DFT results

Within HSE06, nitratine (NaNO3) is found to have a net magnetic moment μ of 0.00 Bohr magnetons per atom.
Within r2SCAN, the (110) orthorhombic Ti3W2O12 surface [Pbcn] is found to have a surface formation energy of 0.76 J/m2.
the (114) tetragonal ZrGeO4 surface [I41/a] was studied in r2SCAN+rVV10, where its surface formation energy equals 1.58 J/m2.
Within r2SCAN, monoclinic Cu2HgSnTe3Se [Cm] is found to have a formation energy of -0.22 eV/atom.
tetragonal MgNi2F6 [P42/mnm] (temperature: 300) was studied in Boltzmann equation in r2SCAN+U (remark: without scattering by spins), where its orientation-averaged phonon thermal conductivity at T = 300 K from r²SCAN+U Boltzmann transport calculations equals 14.18 W/m·K, its lattice thermal conductivity along the least conductive direction at 300 K (r2SCAN+U) equals 12.56 W/m·K and its r2SCAN+U anisotropy ratio (max/min) of the lattice thermal conductivity at 300 K equals 1.38.
tetragonal RhAs2O6 [P42/mnm] was studied in r2SCAN, where its formation energy equals -1.04 eV/atom.
MgHf3N4 [Pm-3m] was studied in PBEsol, where its formation energy equals -1.76 eV/atom.
Within r2SCAN+rVV10, for the best-conducting or the mean polarisation, La2BiTe [R-3m] is found to have a ħω_p of the lowest plasmon (most conductive polarisation or polarisation average) of 1.16 eV.
orthorhombic AgMg2InS4 [Pmn21] (temperature: 300) was studied in Boltzmann equation in the hybrid HSE06, where its HSE06-BTE ⟨κl⟩ at 300 K equals 2.89 W/m·K, its phonon thermal conductivity κph in the direction where it is lowest, from the Boltzmann equation with HSE06 at 300 K equals 2.36 W/m·K, its κL,max/κL,min at 300 K (HSE06, BTE) equals 1.46, its mean relative phonon linewidth at 300 K (HSE06) equals 2.2 % and its relative coherence contribution to the lattice thermal conductivity at 300 K (HSE06) equals 5.19 %.
Within r2SCAN+rVV10, orthorhombic CsIOF4 [Pnma] is found to have a computed min. direct gap of 5.65 eV.
NdCrO3 [Pnma] was studied in r2SCAN+U, where its crystallographic density Dx equals 7.02 g/cm3 and its E_hull (compound itself excluded from the hull) equals -116 meV atom⁻¹. As measured, it has a density of 7.088 g/cm³ (perovskite, from unit-cell volume).
rhombohedral LiCa4In3 [R-3m] was studied in r2SCAN, where its cell volume per atom equals 28.6 Å3/atom.
trigonal KScW2O8 [P-3m1] was studied in G0W0@r2SCAN, where its computed Eg,dir − Eg (G0W0, no excitonic effects) equals 0.02 eV.
tetragonal Cu2AlBSe4 [I-4] (gap: HSE06, wavelength: 800, thickness: 500) was studied in r2SCAN, where its computed Kane energy at the minimum direct band gap equals 2.35 eV.
Within r2SCAN, the (100) orthorhombic Sr2Cd6In surface [Cmcm] is found to have a surface formation energy of 0.64 J/m2.
Within r2SCAN, tetragonal Y2MgSi2 [P4/mbm] is found to have a shear elastic modulus of 65 GPa and a Young's modulus E of 154 GPa.
Within r2SCAN, the (100) cubic CuCo4Se8 surface [F-43m] (spin-unpolarized) is found to have a work function Φ of 5.48 eV.
Within Meep, on r2SCAN, tetragonal Hf2PdH2 [I4/mmm] is found to have a wire-grid polarisation extinction ratio for 365 nm light of 19.5 dB and a wire-grid polarizer transmittance at 365 nm of 67 %.
Within r2SCAN, thortveitite-type Mg2P2O7 is found to have a formation energy of -2.78 eV/atom.
Within Boltzmann equation in r2SCAN, with P's mass set to 121.8, Al2SbP [I-42d] (temperature: 300, mass of: P, mass: 121.8) is found to have a κl,avg (300 K, BTE, r2SCAN, mass of one element modified) of 63.99 W/m·K, a largest eigenvalue of κ_lat (r2SCAN, phonon BTE, T = 300 K, one element's mass altered) of 66.55 W/m·K, a smallest principal component of the lattice thermal conductivity tensor at 300 K from the Boltzmann transport equation with r²SCAN and a modified mass for one element of 58.86 W/m·K, a ratio of κph along the most conductive direction to that along the least conductive at 300 K with one element assigned a different mass (Boltzmann transport, r²SCAN meta-GGA) of 1.13, a mean phonon thermal conductivity of the isotopically pure crystal at 300 K from the Boltzmann transport equation in r2SCAN, with the mass of one element altered of 66.64 W/m·K and a mean fractional linewidth ⟨Γ/ω⟩ at T = 300 K from the phonon BTE (r2SCAN, one element assigned a different mass) of 0.20 %.
rhombohedral Cu3Sc3Te8 [R-3m] was studied in r2SCAN, with independent particles, where its imaginary part of the film's refractive index at 365 nm equals 1.25 and its film RI at 365 nm equals 2.43.
PdTe2 [P-3m1] was studied in r2SCAN, where its formation energy equals -0.33 eV/atom. As measured, it has a formation enthalpy of -75.75 kJ/mol (298.15 K, solution calorimetry).
Within PBEsol, cubic Ni7Ge [Fm-3m] is found to have a formation energy of -0.15 eV/atom.
tetragonal KIr2Sb2 [I4/mmm] was studied in r2SCAN+rVV10, where its cell volume per atom equals 24.7 Å3/atom.
trigonal Ge2Te3 [P-31m] was studied in HSEsol, where its formation energy equals -0.03 eV/atom.
Ge5Se6 [C2/m] was studied in r2SCAN, where its formation energy equals -0.15 eV/atom.
Within r2SCAN, tetragonal Ba2S [P4/nmm] is found to have a net magnetic moment μ of 0.00 Bohr magnetons per atom.
Within r2SCAN, hexagonal InHf3N2 [P63/mmc] is found to have a √⟨v_F²⟩ of 3.61 10⁵ m/s, a plasma frequency along the a axis of 3.05 eV, an ωp,b of 3.05 eV and an unscreened plasma frequency along c of 2.78 eV.
Within r2SCAN+rVV10, monoclinic C2H5N3S2 [P21] is found to have a formation energy of -0.17 eV/atom.
Within r2SCAN, orthorhombic Mn3Fe [Immm] is found to have a shear elastic modulus of 77 GPa and a Young's modulus E of 179 GPa.
wurtzite-derived MgGeN2 was studied in r2SCAN, where its fully quasi-harmonic mean linear thermal expansivity at T = 300 K computed with r2SCAN equals 4.3 ×10⁻⁶ K⁻¹ and its fraction of the positive contribution to thermal expansion canceled by modes with negative Grüneisen parameters at 300 K (r2SCAN) equals 4 %.
La2Ir5B4 [Fmmm] was studied in r2SCAN, where its net magnetic moment μ equals 0.00 Bohr magnetons per atom.